DFT results

- C5 Hf6 N2 Ti1 (Cm), neutral v<sub>N</sub> (next to 3 Hf and 3 Ti), 42-site supercell: r2SCAN+rVV10 (remark: doubtful: the average over energy may be far from the value at the Fermi level itself, and can even change the other way) average DOS within approximately ±0.4 eV of the Fermi level 0.164 states/eV per atom
- HfGa2-type TiAl<sub>2</sub>, Pd<sub>Al</sub> (next to 8 Al and 4 Ti), 1-in-16 replacement: DFT-HSE06 average DOS within approximately ±0.4 eV of the Fermi level 0.336 states/eV per atom
- In3 Te4 (R-3m), Sr<sub>In</sub> (site 1 of 2), 1-in-12 replacement: r2SCAN+D3(BJ) average DOS within approximately ±0.4 eV of the Fermi level 0.201 states/eV per atom
- PdAgCu4Sn2 (Pm), neutral Sn-on-Cu antisite (site 1 of 4), 32-atom cell: DFT-HSE06 average DOS within approximately ±0.4 eV of the Fermi level 0.221 states/eV per atom
- Fe4 Mn1 Ni1 Pt4 (P4mm), Ru<sub>Fe</sub> (site 2 of 4), 25% Ru doping: DFT-r2SCAN (remark: not the ground state; doubtful) average DOS within approximately ±0.4 eV of the Fermi level 0.727 states/eV per atom, degree of spin polarisation around E<sub>F</sub> -40.60 %, total magnetization of the cell 13.78 μB, largest local spin magnetic moment μ<sub>spin</sub> 3.879 μB
- Hf1 O8 Ti2 W1 (Cmmm): DFT-PBEsol average DOS within approximately ±0.4 eV of the Fermi level 0.527 states/eV per atom, modulus of rigidity (Hill average) 98.91 GPa, Young's modulus E in the Hill approximation 260.3 GPa, Poisson's ratio (Voigt–Reuss–Hill average) 0.316, polycrystalline P-wave velocity 7.084 km/s, polycrystalline transverse sound velocity 3.677 km/s
- CsCl-type ruthenium monosilicide, Pt<sub>Ru</sub>, 1-in-16 replacement: DFT-PBEsol (remark: doubtful) average DOS within approximately ±0.4 eV of the Fermi level 0.343 states/eV per atom
- Ca3Mg2Ag (C2/m), neutral Mg vacancy (next to 2 Ag, 8 Ca and 4 Mg), 36-atom cell: DFT-HSE06 average DOS within approximately ±0.4 eV of the Fermi level 0.672 states/eV per atom